Computed values

Formula & Symmetry & Functional & Remark & Result \\
\hline
Al$_{3}$SiCN$_{3}$ & No. 156 & r2SCAN meta-GGA & - & theoretical VBM–CBM gap 4.21 eV \\
SrCa3O4 & Pm-3m & HSE06 hybrid DFT & - & theoretical E$_{g}$^dir 5.01 eV; theoretical E$_{g}$ (with SOC) 4.97 eV \\
Y$_{4}$ZrN$_{5}$ & No. 87 & DFT-LDA & - & B$_{0}$ 202 GPa \\
TaRu$_{3}$ (10$\bar{1}$3) surface & No. 187 & r2SCAN meta-GGA & - & surface energy per unit area 2.76 J/m^2 \\
ZrMn6Ge6 & P6/mmm & r2SCAN meta-GGA & - & G-modulus 103 GPa; Young's modulus 250 GPa \\
PrCrF$_{6}$ & No. 225 & r2SCAN+U & 4f moments left out & net magnetic moment μ 0.00 μ_B/atom \\
Nb$_{5}$Si$_{4}$ & No. 62 & r2SCAN meta-GGA & - & weighted surface energy of the Wulff shape 1.98 J/m^2; Wulff area fraction of the main facet family 14.5 %; Wulff shape flatness 1.07; Wulff shape elongation 1.02; equilibrium morphology sphericity 0.96; formation energy of a 5 nm nanoparticle -0.406 eV atom⁻¹ \\
Y$_{3}$Al$_{4}$ (001) surface & No. 71 & r2SCAN meta-GGA & - & surface energy per unit area 0.96 J/m^2 \\
TiGe (110) surface & No. 198 & r2SCAN meta-GGA & - & surface energy per unit area 1.17 J/m^2 \\
La2Th2Ir6O19 & C2 & r2SCAN meta-GGA & - & theoretical VBM–CBM gap 0.00 eV \\
Sr$_{3}$Ga$_{2}$O$_{6}$ (101) surface & No. 139 & the study of adsorption in HSE06+D4 (starting from r2SCAN's structures) & - & F adsorption energy (HSE06+D4) 0.487 eV \\
BaLa$_{2}$ZnS$_{5}$ & No. 140 & r2SCAN+rVV10 & - & E$_{form}$ -2.21 eV atom⁻¹ \\